formula, symmetry, case, method, remark, result
LaHfNO2, Imma, at 2.5 GPa, DFT-PBEsol, -, H − H(Pmma) -79.04 meV per atom
orthorhombic Pt₃Au₅, "Cmmm, no. 65", -, EAM (force field), doubtful: it relaxed to a cell whose proportions differ from the given one's by over 8%, bulk elastic modulus 199 GPa
Ti2Au2AlTl, P-4m2, -, DFT (LDA), doubtful, electron effective mass 0.58 m0
monoclinic HfZrSe₆, "Pm, no. 6", in the unit cell of HfZrS₆, LAK, -, calculated energy band gap 0.00 eV
rhombohedral Pb₂Se₃, "R3̄c, no. 167", under biaxial strain of -0.5% in the (0001) plane, r2SCAN+rVV10, -, out-of-plane strain normal to (0001) 0.647 %
Pd7Au2, P-31m, -, rMS-RPBEl, -, density of states within about 0.2 eV of the Fermi energy 1.505 states/eV per atom
TaNbCo3Al3, P4mm, -1% biaxial strain in the (001) plane, MS-B86bl, -, "density of states within about 0.2 eV of the Fermi energy 0.856 states/eV per atom; strain energy 2.116 meV per atom; average in-plane normal stress (+ tensile, − compressive) -2.522 GPa"
IrPtCu3Al5, P4mm, -, hybrid DFT (HSE06), -, density of states within about 0.2 eV of the Fermi energy 0.232 states/eV per atom
B2 AgMg, "Pm3̄m, no. 221", -, DFT (r2SCAN), -, density of states within about 0.2 eV of the Fermi energy 0.273 states/eV per atom; mean Fermi speed 13.38 10⁵ m/s
tetragonal PI₅, "P4/nmm, no. 129", at 2 GPa, M06-SX, -, calculated energy band gap 0.00 eV
tetragonal VCuZn₂, "P4/mmm, no. 123", -, DFT (r2SCAN), not the ground state; doubtful, mean atomic volume 13.6 Å^3/atom
BaCu4Se3, Cmcm, +3% biaxial strain in the (100) plane, DFT (LDA), -, calculated energy band gap 0.00 eV
orthorhombic TaMo₃Ir₂Co₂, "Fmm2, no. 42", -, DFT-PBEsol, -, mean atomic volume 13.9 Å^3/atom
cubic CsPbCl3, Pm-3m, -, GW (G0W0 from LDA), -, calculated energy band gap 3.40 eV
tetragonal Fe₆PtPdNi₂, "P4mm, no. 99", under biaxial strain of -4.5% in the (001) plane, PBEsol+DMFT, -, maximum dynamically screened moment of a d shell in the paramagnetic state 2.380 μ_B; largest instantaneous d-shell magnetic moment 2.668 μ_B
triclinic C₁₈H₄Cl₄As₄S₄, "P1̄, no. 2", -, r2SCAN+D4, -, electron effective mass 3.11 m0